Simulation summary

We ran r²SCAN+U on HgNi2O4 [I4_1/a, no. 88] and found that its highest magnetic moment on any atom is 1.05 Bohr magnetons, its magnetisation μ0M is 0.30 T and its E(lowest non-FM order) − E(FM) is 6 meV per magnetic atom.
When AgNiCl4 [P2/m, no. 10] is calculated with r²SCAN+U+rVV10, the highest magnetic moment on any atom is 1.68 Bohr magnetons, the magnetisation μ0M is 0.00 T and the E(lowest non-FM order) − E(FM) is -3 meV per magnetic atom.
We ran r²SCAN+rVV10 on Cr2TiO5 [Cc, no. 9] and found that its highest magnetic moment on any atom is 2.35 Bohr magnetons, its magnetisation μ0M is 0.00 T and its E(lowest non-FM order) − E(FM) is -25 meV per magnetic atom.
When CrF2 [I4/mcm, no. 140] is calculated with r²SCAN+U, the highest magnetic moment on any atom is 2.88 Bohr magnetons, the magnetisation μ0M is 0.00 T and the E(lowest non-FM order) − E(FM) is -130 meV per magnetic atom. When CrF2 (distorted rutile, P21/c) is measured, the ordered moment is 4 μB (for Cr).
We ran r²SCAN+U on NiTcF6 [I4/m, no. 87] and found that its highest magnetic moment on any atom is 1.77 Bohr magnetons, its magnetisation μ0M is 0.51 T and its E(lowest non-FM order) − E(FM) is 1 meV per magnetic atom.
We ran r²SCAN+U on CoFe2GeO6 [R3] and found that its highest magnetic moment on any atom is 3.94 Bohr magnetons, its magnetisation μ0M is 0.35 T and its E(lowest non-FM order) − E(FM) is -115 meV per magnetic atom.
When Fe3VO6 [C2/m, no. 12] is calculated with r²SCAN+U, the highest magnetic moment on any atom is 3.96 Bohr magnetons, the magnetisation μ0M is 0.16 T, the abs(P(EF)) is 100 % and the E(lowest non-FM order) − E(FM) is -195 meV per magnetic atom.
We ran r²SCAN on cryolite-type Na3CuF6 (remark: the magnetic order is undecided) and found that its highest magnetic moment on any atom is 1.22 Bohr magnetons, its magnetisation μ0M is 0.20 T and its E(lowest non-FM order) − E(FM) is 0.0 meV per magnetic atom.